Compound	Symmetry	Case	Functional	Remark	Electron affinity [eV]
InSb₃Se₃Te₃	#8	2D sheet, 1 monolayer	LDA	doubtful	5.14
3R-tungsten disulfide	#160	2D sheet, 1 monolayer	r²SCAN	-	3.85
Sb₃AsP₃I₃	-	2D sheet	PBE	doubtful	4.81
cubic boron arsenide	#216	(110)-oriented surface, slab thickness = 21.9 Å	PBE+D3(BJ)	-	4.70
GeSiO₄	#14	(001)-oriented surface, slab thickness = 9.4 Å	PBEsol+D3	-	4.60
Cs2KRbS6	Cm	(010) surface, 15.3 Å film	vdW-DF-cx	-	2.67
Sr2MnO4	I4/mmm	(001) surface, 12.5 Å film	r²SCAN	not the ground state	3.75
Al₂TeSe	-	neutral tellurium vacancy (V_Te) in a sheet, supercell size: 36 atoms	r²SCAN	doubtful	4.18